First-principles data

Compound  Case  Method  Remark  Core-level Mo 3d5/2 binding energy (from the Fermi level, calibrated to one measured line) [eV]  Core-level Mo 3d5/2 binding-energy shift (relative to the substrate's own line) [eV]  Initial-state part of the Mo 3d5/2 shift (relative to the substrate's own line) [eV]  Final-state (screening) part of the Mo 3d5/2 shift (relative to the substrate's own line) [eV]
bare Mo(110) surface  surface Mo atom (bonded to 10 Mo, and to C and Ga of the adsorbate; 0.1 Å above the adsorbate-free surface's top heavy atom) beside reacted GaMe3 (split into CH3Ga (on Mo) and 2 × CH3 (on Mo)), surface coverage 0.89 nm⁻²  r2SCAN ΔSCF on r2SCAN+rVV10 geometries  its lab check passed, but had no case like this; other products may be lower  227.82  -0.07  0.08  -0.15